Calculations on Ti on Al's site in amorphous LaAlO3 (mean over sites) with HSE06 hybrid DFT (remark: this method failed its lab check; a learned potential made the glass) yield a (0/+1) CTL above the VBM of 3.51 eV, a (0/+1) CTL below the CBM of 1.76 eV, a (-1/0) CTL above the VBM of 4.74 eV and a (-1/0) CTL below the CBM of 0.52 eV.
With HSE06 hybrid DFT, we obtain for Zr_Ge in non-crystalline Ge33.33O66.67 (mean value for the sites sampled) (remark: this method failed its lab check; a learned potential made the glass) a (0/+1) CTL above the VBM of 0.47 eV and a (0/+1) CTL below the CBM of 4.75 eV.